First-principles data

HSE06 (partly with r2SCAN force constants) + T-matrix and Boltzmann transport predicts that Ca on Si's site in 4H-SiC in P63mc (4H polytype, quasi-cubic (k) Si site, charge +1, 3 unpaired electrons, no free-carrier scattering, averaged over directions) (remark: the same calculation in r2SCAN missed its lab check on dopants that give free carriers; the defect's scattering is probably a little low; leaves out scattering by the defect's spin or reorientation; rough, as it's largely extrapolated to long waves; from a small supercell, whose images affect the defect strongly) has a lattice part of the thermal conductivity at 300 K with 1 × 10²¹ defects per cm³ of 53.0 W/m·K.